[HISS] O vacancy with added F near the interface of SiO2 on the polar faces of 4H-SiC (model 3), d = 0.8 Å into a-SiO2 from interface 1, 4H-SiC(0001) Si face / a-SiO2 (remark: one site in one model; the passivant doesn't stay bonded at the defect; the same calculation in HSE06 missed its lab check): (0/-1) charge transition level above the VBM of 4H-SiC = 2.79 eV